We ran DFT (r2SCAN) on a Si substitutional on In in cubic InP in F4̄3m, No. 216 (net charge +1 e) (remark: such values missed their lab check, which had only other elements; one k-point can split like atoms by about 0.3 eV) and found that its mean initial-state P 2p binding energy shift of 4 atoms at 2.3 Å from the defect centre, relative to the pristine crystal is 0.66 eV and its mean initial-state In 3d binding energy shift of 11 atoms at 4.1 Å from the defect centre, relative to the pristine crystal is 0.35 eV. We ran DFT (LDA) on scandium-doped Hf₀.₅Zr₀.₅O₂ in the polar Pca2_1 phase, Sc on 6.25% of cation sites with compensating V_O on 1.56% of O sites (biaxially strained (+3%) (111) film, single Hf₁₅Zr₁₅Sc₂O₆₃ SQS, coherent polarization reversal by exchange of the polar and nonpolar spacer layers) (remark: not checked against measurements) and found that its ΔE(reversed − initial), same dopant site occupancy is 2.0 meV per formula unit and its switched charge density along c divided by two (Ps) is 42.8 μC/cm2.